First-principles data

Al1 As2 B2 Ga1 P2 [Pm] | SCAN (remark: doubtful: it includes the strain energy of another functional's geometry) | ΔE_mix vs. Pm GaAlB₂P₄ and Pm GaAlB₂As₄: 10.36 meV atom⁻¹